When CaB₂GeO₆ in R3̄ is calculated with SCAN (remark: doubtful: it includes the strain energy of another functional's geometry), the formation energy from the elements is -2.67 eV per atom.
We ran WC on BaScIn₂O₆ in R3̄ and found that its DOS within ~0.2 eV of E_F is 1.056 states/eV per atom.